Calculated properties

NbTaO2Br4I2 [Cm, monoclinic] / DFT (LDA) (remark: doubtful: it includes the strain energy of another functional's geometry) / energy of mixing from NbOBr2I and TaOBr2I in the C2/m structure: -0.061 meV/atom